First-principles data

crystal, system, functional, remark, result
a free-standing (101) film of 6 cation layers cut from polar orthorhombic (Pca21) HfO2, "polar axis c, with 1 × (OH⁻ added on the positive face and H⁺ added on the negative face) per 36 Å² cell", r2SCAN+rVV10, not checked against measurements, "mean bond length of oxygen with 2 cation neighbours on the positively polarised face 2.02 Å; mean Bader charge of 2-coordinate oxygen at the positively polarised face -1.28 e; mean bond length of oxygen with 3 cation neighbours on the positively polarised face 2.16 Å; mean Bader charge of 3-coordinate oxygen at the positively polarised face -1.32 e; average bond length of OH coordinated to 2 cations on the positively polarized surface 2.20 Å; avg. Bader partial charge of OH (bound to 2 cations, positive polar surface) -0.69 e"
unsupported 6-cation-layer (101) slab cleaved from ferroelectric o-ZrO2 (Pca21), "polar axis along c, clean surfaces", r2SCAN+rVV10, not checked against measurements; it may have no barrier to the lower form; only metastable, mean bond length of oxygen with 2 cation neighbours on the positively polarised face 2.01 Å; mean Bader charge of 2-coordinate oxygen at the positively polarised face -1.26 e; mean bond length of oxygen with 3 cation neighbours on the positively polarised face 2.15 Å; mean Bader charge of 3-coordinate oxygen at the positively polarised face -1.32 e
"free-standing (112)-oriented anatase TiO2 film (I41/amd, 10 cation layers thick)", clean surface, r2SCAN+rVV10, not checked against measurements, average surface M–O_2c bond length 1.84 Å; average net atomic charge (Bader) of surface oxygen with 2 cation neighbors -1.08 e; average surface M–O_3c bond length 1.95 Å; average net atomic charge (Bader) of surface oxygen with 3 cation neighbors -1.14 e
a free-standing (110) film of 7 cation layers cut from polar orthorhombic (Pca21) Hf0.5Zr0.5O2, "polar axis c, Hf and Zr in alternate planes, bare", r2SCAN+rVV10, not checked against measurements, average metal–oxygen bond distance for O bonded to 2 cations on the side with the higher vacuum level 2.00 Å; mean Bader charge q_B of oxygen with 2 cation neighbours at the face where the vacuum level is higher -1.27 e; average metal–oxygen bond distance for O bonded to 3 cations on the side with the higher vacuum level 2.17 Å; mean Bader charge q_B of oxygen with 3 cation neighbours at the face where the vacuum level is higher -1.32 e
"theta-Al2O3 (001) slab model (space group C2/m, 5 cation layers, no substrate)", "pristine surface, indexed using lattice parameters 11.8, 2.9 and 5.6 Å", r2SCAN+rVV10, not checked against measurements, mean bond length of oxygen with 2 cation neighbours on the face of lower vacuum level E_vac 1.73 Å; mean Bader partial charge of O with cation coordination number 2 at the lower-vacuum-level termination -1.61 e; mean bond length of oxygen with 3 cation neighbours on the face of lower vacuum level E_vac 1.86 Å; mean Bader partial charge of O with cation coordination number 3 at the lower-vacuum-level termination -1.67 e